According to r2SCAN+rVV10, one N2 molecule in organosilicate glass (SiCOH) with CH2 as a quarter of its bridges (modelled as Si32C16O48H32) (at one cell's lowest site, centred 3.03 Å from the nearest atom of the undisturbed glass, closest contact N to H 2.81 Å, at rest) (remark: the glass is a bond-switching model) has a net AIM charge on the molecule of -0.01 e, a guest molecule bond length of 1.112 Å, a maximum host-atom displacement of 0.05 Å and an E_strain (glass) of 0.01 eV.